DFT results

r2SCAN+U and HSE06 run on Ag2Ni3F8 (space group C2/m, monoclinic) finished: optical dielectric constant = 2.43, vibrational part of the static dielectric constant = 2.87, real part of the refractive index = 1.56, Δn = 0.013, sub-bandgap reflectance = 0.048, clamped-ion polarisability = 13.6 Å³ per formula unit
r²SCAN run on LiAuF4 (space group C2/c, monoclinic) finished: mean polar LO phonon energy = 58 meV
r²SCAN run on Ba3Sr2Si2N6 (space group C2/c, monoclinic), absolute temperature 600 K finished: lattice thermal conductivity = 1.2 W/m-K, lattice thermal conductivity κ_pure of isotopically pure material = 1.2 W/m-K, polycrystalline lattice thermal conductivity (100 nm grain size) = 1.1 W/m-K, lattice thermal diffusivity = 0.58 mm²/s, C_V per unit volume = 2.11 MJ/(m³ K), heat-capacity-weighted anharmonic phonon linewidth as a percentage of frequency = 3.9
r²SCAN run on NaSr3Gd(PO4)3F (space group P-3), at 300 K finished: phonon frequency at 50% of cumulative κ_lat (grain size 100 nm) = 53 cm^-1, phonon frequency at 90% of cumulative κ_lat (grain size 100 nm) = 162 cm^-1